| Crystal | Space group | Case | Theory | Remark | Result |
|---|---|---|---|---|---|
| rhombohedral Au-In-Pd compound AuInPd | R-3m, No. 166 | - | v2-sregTM | - | DOS near EF (about ±0.2 eV) 0.349 states/eV per atom |
| D0a TiCu3 | - | -2% uniaxial strain along [010] | r2SCAN meta-GGA | - | DOS near EF (about ±0.2 eV) 0.624 states/eV per atom; E_strained − E_unstrained 2.268 meV atom⁻¹; applied uniaxial stress (σ > 0 for tension) -2.995 GPa |
| trigonal Ta-W compound Ta5W | P-3m1, No. 164 | at 4 GPa | DFT (PBEsol) | - | DOS near EF (about ±0.2 eV) 1.090 states/eV per atom |
| orthorhombic La-Ir-Rh compound LaIrRh | Imma, No. 74 | - | r²SCAN+rVV10 | - | DOS near EF (about ±0.2 eV) 0.486 states/eV per atom |
| rutile-type iridium oxide | - | +1% uniaxial strain along [100] | DFT (PBEsol) | - | DOS near EF (about ±0.2 eV) 0.476 states/eV per atom; E_strained − E_unstrained 0.327 meV atom⁻¹; applied uniaxial stress (σ > 0 for tension) 1.004 GPa |
| tetragonal Ti-Ir-Rh-In compound TiIrRhIn | I-4m2, No. 119 | - | DFT (PBEsol) | - | DOS near EF (about ±0.2 eV) 0.301 states/eV per atom; average Fermi velocity 6.320 10⁵ m/s; Voigt–Reuss–Hill shear modulus 90.85 GPa; VRH-averaged elastic modulus E 239.1 GPa; single-crystal elastic constant C11 294.7 GPa; single-crystal elastic constant C12 167.4 GPa |
| NbVB8 | C2/m | at 6 GPa | LDA+SOC | - | DOS near EF (about ±0.2 eV) 0.313 states/eV per atom |
| cubic N1 O3 Sc4 | Pm-3m, No. 221 | - | r2SCAN meta-GGA | - | DOS near EF (about ±0.2 eV) 0.318 states/eV per atom |
| hexagonal Ti-Zr compound Ti5Zr | P-62m, No. 189 | on the lattice of Ti5Ta | DFT (PBEsol) | - | DOS near EF (about ±0.2 eV) 1.108 states/eV per atom |
| Sr2Hg2PAs | P-6m2 | - | HSE06 hybrid DFT | - | DOS near EF (about ±0.2 eV) 0.376 states/eV per atom |
| orthorhombic yttrium zirconium nitride Y3ZrN4 | Cmmm, No. 65 | - | r²SCAN-L | - | DOS near EF (about ±0.2 eV) 0.150 states/eV per atom |
| TaNbPt3 | Cmcm | - | HSE12s | doubtful | DOS near EF (about ±0.2 eV) 0.460 states/eV per atom |